We ran r2SCAN+rVV10 on the etch step (*Si)SiF3 + H2O(g) → *SiH + SiF3(OH)(g) (H2O breaking the last Si-Si back bond; once the site has reacted with 2 F2) on F-terminated Si(110) (one F per surface Si atom) (lateral cell size: 1.25 nm²) (remark: its k-points omit Γ, so the gap may be too wide) and found that its calculated HOMO–LUMO gap of the thin slab before the step, including surface states is 2.02 eV and its calculated electronic band gap of the thin slab in the transition structure, with surface states included is 1.88 eV.
We ran HSE06-D3(BJ)//r2SCAN+rVV10 on the etch step (*Ge)2GeF2 + H2O(g) → (*Ge)GeF2(OH) + *GeH (H2O breaking the Ge-Ge back bond; once the site has reacted with 1 HF) on H-terminated Ge(111) (one H per surface Ge atom) (lateral cell size: 1.25 nm²) (remark: its k-points omit Γ, so the gap may be too wide) and found that its calculated HOMO–LUMO gap of the thin slab before the step, including surface states is 1.89 eV, its pre-reaction highest occupied energy level of the slab with respect to vacuum is -5.38 eV, its lowest unoccupied level of the slab relative to the vacuum level before reaction is -3.49 eV, its calculated electronic band gap of the thin slab in the transition structure, with surface states included is 1.79 eV and its calculated HOMO–LUMO gap of the thin slab with the reaction products adsorbed, including surface states is 1.88 eV.
When the etch step (*N)SiF3 + COF2(g) → *N(COF) + SiF4(g) (COF2 breaking the last Si-N back bond; once the site has reacted with 2 HF; the site also has a dative bond) on NH₂/NH-terminated β-Si₃N₄(0001) (6.0 NH₂/nm², 6.0 NH/nm²) (lateral cell size: 1.50 nm²) is calculated with HSE06-D3(BJ)//r2SCAN+rVV10 (remark: other bonds change too; the reference surface relaxed to a lower form), the calculated thin-slab E_gap incl. surface states after reaction and desorption of any volatile product is 4.45 eV, the highest occupied energy level of the slab relative to vacuum after the reaction step and removal of any gaseous product is -5.27 eV and the E_LUMO − E_vac of the slab (after the step, any gaseous product desorbed) is -0.82 eV.
We ran HSE06-D3(BJ)//r2SCAN+rVV10 on the reaction O-SiH3* + iPrOH → O-SiH2(OiPr)* + H2 (co-reactant's ligand exchange; following O-H* + SiH3(NiPr2) → O-SiH3* + HNiPr2; the grafted Si is bonded to one O of the surface) on α-cristobalite SiO₂(101) slab with 4.9 single Si–OH groups per square nanometer of surface (computational cell spanning 1.63 nm^2) and found that its calculated HOMO–LUMO gap of the thin slab before reaction (including surface states) is 7.51 eV, its vacuum-aligned highest occupied eigenvalue of the initial slab is -8.86 eV, its slab LUMO energy relative to vacuum before the reaction step is -1.35 eV, its calculated thin-slab band gap with surface states for the activated complex is 5.96 eV, its calculated energy gap of the reacted thin slab including surface states once any gaseous product has left is 7.10 eV and its highest occupied level of the slab relative to the vacuum level after the reaction and removal of any gaseous product is -8.12 eV.